At the HSE level, 4H-elemental silver (P6₃/mmc, no. 194) (+1.2% uniaxial deformation along [112̄0]) shows a frequency of the lowest Γ-point optical mode (negative values denote imaginary frequencies) of 43.16 cm⁻¹.
According to r²SCAN, TiHg (Pmma, no. 51) has a frequency of the lowest Γ-point optical mode (negative values denote imaginary frequencies) of 64.33 cm⁻¹.
According to HSE, MgCdHg2Se4 (I-42m) (+0.8% uniaxial strain along [100]) has a frequency of the lowest Γ-point optical mode (negative values denote imaginary frequencies) of 26.36 cm⁻¹.
At the GGA-PBEsol level, Rb₃BAs₂ (C2/c, no. 15) shows a frequency of the lowest Γ-point optical mode (negative values denote imaginary frequencies) of 43.51 cm⁻¹, a mean high-frequency relative permittivity of 4.780 and a directionally averaged long-wavelength refractive index of 2.186.